Calculated properties

At the HSE06 ΔSCF on r²SCAN geometries level, an In atom (with a share of the trapped electrons; neighbours O at 2.08, 2.20, 2.25 and 2.32 Å; nearest metal In at 2.74 Å; 4.47 Å from the defect) at interstitial H (charge -1; as a hydroxyl; nearest metals Zn at 2.5 Å, In at 2.7 Å, In at 2.7 Å, Zn at 3.1 Å and In at 3.3 Å) in amorphous InGaZnO4 with a low mass density of 5.24 g cm⁻³ (remark: not checked against measurements; a learned potential made the glass; it may ionize in a larger cell; metals trap two of the electrons, and in HSE06 such forms are almost never as stable as charge +1; includes a lasting rearrangement of the glass; without the cell's charged background, about 0.2 eV higher per unit of positive charge) shows an In 3d binding energy relative to the average for indium in the defect-free film of -0.83 eV.